Calculated properties

| formula | symmetry | system | theory | remark | electromigration wind-force coefficient K, Z*_wind × ρ, with j parallel to the jump vector (negative = force in the direction of electron flow) [μΩ·cm] | K (= Z*_w·ρ, I ∥ b, negative along the electron flow) [μΩ·cm] | electromigration wind coefficient K, ρ × Z*_wind, with j ∥ c (negative = force in the direction of electron flow) [μΩ·cm] |
|---|---|---|---|---|---|---|---|
| Ni5Al3 | Cmmm | jump of one host Ni atom into a neighboring Ni vacancy, 2.64 Å jump with fractional vector 0.03, -0.25, 0.5, from the 4e Ni site to the 4h Ni site, with the a axis shorter than b | r²SCAN + a wind-force scattering model | this method missed its lab check; its sign is often wrong in transition metals | -52 | -3 | -99 |